NbVMo2 (space group F-43m, No. 216) was studied in PBEsol, where its near-Fermi-level density of states (DOS, window half-width ≈ 0.2 eV) equals 0.715 states/eV per atom, its average v_F equals 6.416 10⁵ m/s, its G_VRH equals 82.92 GPa, its aggregate Young's modulus Y (VRH) equals 222.7 GPa, its elastic stiffness constant C11 equals 406.1 GPa and its elastic stiffness constant C12 equals 151.8 GPa. ruthenium monosilicide (RuSi) (space group Immm, No. 71) was studied in LDA, where its near-Fermi-level density of states (DOS, window half-width ≈ 0.2 eV) equals 0.406 states/eV per atom and its average v_F equals 4.449 10⁵ m/s. Hf6TeSe3 (space group Amm2, No. 38) (constrained to the Ti6TeSe3 lattice) was studied in SCAN, where its near-Fermi-level density of states (DOS, window half-width ≈ 0.2 eV) equals 0.372 states/eV per atom. Ta7Pt (space group I4/mmm, No. 139) (-1% [100] uniaxial strain) was studied in rSCAN, where its near-Fermi-level density of states (DOS, window half-width ≈ 0.2 eV) equals 0.676 states/eV per atom. Within r²SCAN+D3(BJ)-ATM+SOC, HfMo2VC4 (space group I4/mmm) is found to have a near-Fermi-level density of states (DOS, window half-width ≈ 0.2 eV) of 0.517 states/eV per atom. Within r2SCAN, TiRu2P2 (space group I4/mmm, No. 139) (constrained to the ScRu2P2 lattice) is found to have a near-Fermi-level density of states (DOS, window half-width ≈ 0.2 eV) of 0.540 states/eV per atom, a polarization-averaged intraband plasma energy of 4.183 eV, an in-plane Drude plasma frequency of 3.692 eV, a ħω_p,c of 5.023 eV, a mean ρ_0 × λ over crystal directions of 12.90 10⁻¹⁶ Ω m² and a basal-plane ρλ of 15.44 10⁻¹⁶ Ω m². Within LDA, Ti2ZnN MAX phase (-2.4% [1-100] uniaxial strain) is found to have a near-Fermi-level density of states (DOS, window half-width ≈ 0.2 eV) of 0.610 states/eV per atom. La2Ni3Ge (space group P-6m2) (-0.5% biaxial strain in the (0001) plane) was studied in LDA, where its near-Fermi-level density of states (DOS, window half-width ≈ 0.2 eV) equals 0.654 states/eV per atom, its total energy per atom referenced to zero strain equals 0.535 meV atom⁻¹ and its average of the two in-plane principal stresses (tension taken as positive) equals -0.955 GPa.